DFT results

CaZn2Bi2 (space group C2/m) by HSE12s => calculated band gap 0.0 eV
Sr2Ag2PAs (space group P-6m2), pressurized to 1 GPa by PBEsol => volume 23 Å³/atom
VMnGa (space group I4mm), uniaxially strained by +1.5% along [001] by PBEsol => density of states within about 0.2 eV of the Fermi level 1.049 states/eV per atom, mean Fermi velocity 2.080 10⁵ m/s, energy relative to the unstrained cell 1.628 meV/atom, uniaxial stress, positive in tension 2.812 GPa
Sc3BiSe4Te2 (space group Cm) by HSE06 (remark: doubtful: it includes the strain energy of another functional's geometry) => energy of formation -1.4 eV/atom